First-principles data

r2SCAN+rVV10 predicts that initially bare C-type (bixbyite) In2O3(111) after HBr adsorption to a surface coverage of 1.7 per square nanometer (1.78 nm² supercell) has a mean Bader charge before the modification (surface In bonded to 1 Br of the added atoms) of 1.89 e, a mean Bader charge after the modification (surface In bonded to 1 Br of the added atoms) of 1.91 e, a mean length of the intact back bonds to O before the modification (surface In bonded to 1 Br of the added atoms) of 2.152 Å and a mean length of the intact back bonds to O after the modification (surface In bonded to 1 Br of the added atoms) of 2.187 Å.
r2SCAN+rVV10 predicts that HNEtMe adsorbed on TiN(111), with a full layer of NH in the places of the next N (molecular adsorption, coverage 1.08 nm⁻²) (remark: an idealized termination) has a deformation energy of the surface of 0.04 eV, a deformation energy of the adsorbate of 0.01 eV, an interaction energy of the deformed adsorbate and surface of -0.53 eV and a nonlocal dispersion term of the adsorption energy of -0.31 eV.
r²SCAN gives a tungsten interstitial in diamond cubic Si (charge-neutral) a distance from W to Si (the 4 nearest Si) of 2.44 Å, a stretching force constant between W and Si (the 4 nearest Si) of 6.9 eV/Å², a distance from W to Si (the 5th to 10th nearest Si) of 2.75 Å and a stretching force constant between W and Si (the 5th to 10th nearest Si) of 2.9 eV/Å².
RPBE//r2SCAN+rVV10 predicts that the reaction Ru(dmbd)(CO)3 → Ru(dmbd)(CO)2* + CO* (Ru(dmbd)(CO)3 = tricarbonyl(2,3-dimethylbutadiene)ruthenium) on bare Pt(111) (1.07 nm² cell) (remark: r2SCAN+rVV10 missed its lab check on barriers; its electronic state is in doubt) has a transition-state energy (relative to the separated reactants) of 0.07 eV.
HSE06-D3(BJ)//r2SCAN+rVV10 with a CCSD(T) cluster correction gives the etch step (*Ge)2(*GeH)Si(OH) + HBr(g) → (*Ge)2(*GeH)SiBr + H2O(g) (HBr replacing OH) on Si0.5Ge0.5(100), with OH on each dimer's Si and H on its Ge, on alternate sides of the row (at the Si that starts bonded to O at 1.66, Ge at 2.39, Ge at 2.39 and Ge at 2.46 Å, whose 1.66 Å bond breaks, 1.22 nm² cell) (remark: r2SCAN+rVV10 missed its lab check on barriers; one random arrangement of the alloy) an activation barrier (from the adsorbed state) of 0.74 eV, a transition-state energy (relative to the separated reactants) of 0.35 eV and a reverse barrier (from the adsorbed products) of 1.04 eV.
r²SCAN predicts that the 11 O atoms (those within 4 Å of the defect) at an O vacancy (charge 0; the missing O was bonded to 3 In and 1 Zn; nearest metals In at 1.4 Å, In at 2.0 Å, In at 2.7 Å, Zn at 2.7 Å and Ga at 3.1 Å) in amorphous InGaZnO4 quenched at 3 K/ps (remark: not checked against measurements; a learned potential made the glass; it may ionize in a larger cell) has a mean initial-state O 1s binding-energy shift (relative to the same atoms without the defect) of 0.10 eV.
PBE0-D3(BJ)/SMD//B3LYP-D4 predicts that the reaction of the HF2⁻ ion with Ge(GeH3)2(SiH3)-H (a cluster model of SiGe) in water that breaks the Ge-H bond (reactants plus 3 explicit H2O, etchant conc. 1 M, direct non-adduct route) (remark: this method missed its lab check; the change with temperature is unreliable; ωB97M-V's barriers for Ge and SiGe are far above those from measured etch rates) has a log10 of the Eyring rate per bond in s⁻¹ (80 °C, 1 mol/L of etchant) of -8.8.
r2SCAN on HSE06 geometries gives a complex of an aluminum monovacancy and chlorine replacing oxygen in alpha-Al2O3 (charge -1, spin 1/2, about C1 symmetry, nucleus: Al with 6 O at 1.76 to 2.08 Å, 1.95 Å from the atom with the most spin) (remark: the isotropic part lacks core polarization) an isotropic ²⁷Al hyperfine coupling a of -14.8 MHz and an axial ²⁷Al hyperfine coupling b (A∥ = a + 2b) of 0.82 MHz.